AgF2H (R-3m), +2% biaxial strain in the (0001) plane | GGA-PBEsol (remark: doubtful; without LO-TO splitting) | highest phonon wavenumber at q = 0 (without LO–TO splitting) 1566 1/cm
RbK5P2 (P3m1) | r²SCAN (remark: without LO-TO splitting) | highest phonon wavenumber at q = 0 (without LO–TO splitting) 173 1/cm
Hf4Ru5Ga (P4/mmm) | GGA-PBEsol (remark: without LO-TO splitting) | highest phonon wavenumber at q = 0 (without LO–TO splitting) 235 1/cm
PbGe3SSe3 (Cm) | GGA-PBEsol (remark: without LO-TO splitting) | highest phonon wavenumber at q = 0 (without LO–TO splitting) 206 1/cm
Mg3ZnO4 (Pmmm), -1% biaxial strain in the (100) plane | GGA-PBEsol (remark: without LO-TO splitting) | highest phonon wavenumber at q = 0 (without LO–TO splitting) 571 1/cm
W7Ni (Im-3m) | GGA-PBEsol (remark: without LO-TO splitting) | highest phonon wavenumber at q = 0 (without LO–TO splitting) 226 1/cm
In2PbC (P63/mmc) | DFT-LDA (remark: without LO-TO splitting) | highest phonon wavenumber at q = 0 (without LO–TO splitting) 355 1/cm
Na3PuO4 (Fmmm) | GGA-PBEsol (remark: without LO-TO splitting) | highest phonon wavenumber at q = 0 (without LO–TO splitting) 598 1/cm
Zr3IrPdIn3 (P-6) | SevenNet-l3i5 (machine-learned potential) (remark: without LO-TO splitting) | highest phonon wavenumber at q = 0 (without LO–TO splitting) 179 1/cm
KLiSn4Cl10 (I422) | MACE-MPA-0 (machine-learned potential) (remark: without LO-TO splitting) | highest phonon wavenumber at q = 0 (without LO–TO splitting) 252 1/cm
GeSi5 (P-3m1), +2% uniaxial strain along [0001] | r²SCAN (remark: without LO-TO splitting) | highest phonon wavenumber at q = 0 (without LO–TO splitting) 506 1/cm
SnZn4S3Se2 (Imm2) | PET-OMat-S (machine-learned potential) (remark: without LO-TO splitting) | highest phonon wavenumber at q = 0 (without LO–TO splitting) 296 1/cm
TiMnCoSn (F-43m) | HISS (remark: without LO-TO splitting) | highest phonon wavenumber at q = 0 (without LO–TO splitting) 305 1/cm
MgBeMn2Te4 (R3m) | GGA-PBEsol (remark: not the ground state; without LO-TO splitting) | highest phonon wavenumber at q = 0 (without LO–TO splitting) 454 1/cm
LiRuS3 (R-3) | SevenNet-l3i5 (machine-learned potential) (remark: without LO-TO splitting) | highest phonon wavenumber at q = 0 (without LO–TO splitting) 377 1/cm
LaZr7Si8 (Cm) | PET-OMAD-S (machine-learned potential) (remark: without LO-TO splitting) | highest phonon wavenumber at q = 0 (without LO–TO splitting) 411 1/cm
Fe7Pt9 (I4/mmm) | EAM (force field) (remark: not the ground state; doubtful: it relaxed to a cell whose proportions differ from the given one's by over 8%; without LO-TO splitting) | highest phonon wavenumber at q = 0 (without LO–TO splitting) 227 1/cm
Pt5NiCu4 (P4/mmm) | EAM (force field) (remark: without LO-TO splitting) | highest phonon wavenumber at q = 0 (without LO–TO splitting) 244 1/cm
NbPtPb (P-62m) | PET-OMAD-S (machine-learned potential) (remark: without LO-TO splitting) | highest phonon wavenumber at q = 0 (without LO–TO splitting) 164 1/cm
RuCo2Ir2ZnGa2 (P4mm) | MACE-MPA-0 (machine-learned potential) (remark: without LO-TO splitting) | highest phonon wavenumber at q = 0 (without LO–TO splitting) 228 1/cm
RhCo6Pt (P-6m2) | DFT-LDA (remark: without LO-TO splitting) | highest phonon wavenumber at q = 0 (without LO–TO splitting) 286 1/cm
K6H2ClF3 (Cm) | SevenNet-0 (machine-learned potential) (remark: without LO-TO splitting) | highest phonon wavenumber at q = 0 (without LO–TO splitting) 706 1/cm
CoPd3Ge2 (P3m1) | PET-OMat-S (machine-learned potential) (remark: without LO-TO splitting) | highest phonon wavenumber at q = 0 (without LO–TO splitting) 253 1/cm
HfV6Mn2 (C2/m) | GGA-PBEsol (remark: without LO-TO splitting) | highest phonon wavenumber at q = 0 (without LO–TO splitting) 309 1/cm
AlGa (R-3m), -0.5% biaxial strain in the (0001) plane | DFT-LDA (remark: doubtful: the k-mesh, or the interpolation on it, may be too coarse; without LO-TO splitting) | highest phonon wavenumber at q = 0 (without LO–TO splitting) 259 1/cm
VNiPd (Pmmn) | PET-OMat-S (machine-learned potential) (remark: without LO-TO splitting) | highest phonon wavenumber at q = 0 (without LO–TO splitting) 260 1/cm
CsAuHgO2 (Cmme) | GGA-PBEsol (remark: without LO-TO splitting) | highest phonon wavenumber at q = 0 (without LO–TO splitting) 518 1/cm
Rh2Ni7 (Fmmm) | r²SCAN (remark: without LO-TO splitting) | highest phonon wavenumber at q = 0 (without LO–TO splitting) 271 1/cm
RhPt5Cu4 (P4/mmm) | PET-OMat-S (machine-learned potential) (remark: without LO-TO splitting) | highest phonon wavenumber at q = 0 (without LO–TO splitting) 219 1/cm
Cd3Hg2Se4Te (R3m) | Stillinger-Weber (force field) (remark: without LO-TO splitting) | highest phonon wavenumber at q = 0 (without LO–TO splitting) 251 1/cm
NpS (Pm-3m) | PBEsol+D3(BJ) (remark: without LO-TO splitting) | highest phonon wavenumber at q = 0 (without LO–TO splitting) 230 1/cm
Ag5Sn (Amm2) | PET-MAD-S 1.6 (machine-learned potential) (remark: without LO-TO splitting) | highest phonon wavenumber at q = 0 (without LO–TO splitting) 156 1/cm